Calculated properties

Task: estimate the PBEsol + Boltzmann transport with a constant relaxation time result for Fe3Al2Si4 in Cmcm (geometry optimized at the r²SCAN level, axis convention a < c < b) (remark: the same calculation in r2SCAN missed its lab check on Hall coefficients for a constant mean free path; so anisotropic that a polycrystal's value can lie far from the mean).
Answer: ordinary weak-field Hall coefficient at 295 K (negative if electron-like) (field along a) 45.8 ×10⁻¹⁰ m³/C, ordinary weak-field Hall coefficient at 295 K (negative if electron-like) (field along b) 5.22 ×10⁻¹⁰ m³/C, ordinary weak-field Hall coefficient at 295 K (negative if electron-like) (field along c) 5.58 ×10⁻¹⁰ m³/C and ordinary weak-field Hall coefficient at 295 K (negative if electron-like) (averaged over directions) 18.9 ×10⁻¹⁰ m³/C

Q: What does r²SCAN (VASP) give for tin replacing indium at the intrinsic stacking fault on the (111) plane in indium phosphide (InP) in F-43m (in the q = +1 charge state)?
A: The Bader charge of Sn (on the site nearest the fault plane) is 1.0 e, the shortest Sn-P distance (on the site nearest the fault plane) is 2.540 Å, the displacement of Sn off its site (on the site nearest the fault plane) is 0.00 Å, the Bader charge of Sn (far from the fault) is 1.0 e, the shortest Sn-P distance (far from the fault) is 2.541 Å and the displacement of Sn off its site (far from the fault) is 0.00 Å.